First-principles data

| Formula | Symmetry | Case | Method | C_Q(¹¹⁵In) [MHz] | Spin density integrated over the atom's Voronoi cell [electrons] |
|---|---|---|---|---|---|
| bixbyite In2O3 | Ia-3 | C on O's site next to Sn on In's site, charge 0, spin 1/2, on the In site with 6 O at a mean 2.18 Å, about C1 symmetry, nucleus: In with 1 C at 2.15 Å and 5 O at 2.19 to 2.29 Å, 2.15 Å from the atom with the most spin | PBEsol on HSE06 geometries | -307 | 0.003 |